Simulation summary

crystal, space group, theory, permittivity at 633 nm (ε1), permittivity at 633 nm (ε2)
Ba2RhIrSn4, Amm2, r²SCAN, 1.1, 9.6
Ir2CuZn8, #71, r²SCAN, -8.3, 19
Ca5Pd2Ag2, #64, r²SCAN, -7.3, 11
SrNiIn5, P4/mmm, r²SCAN, -15, 27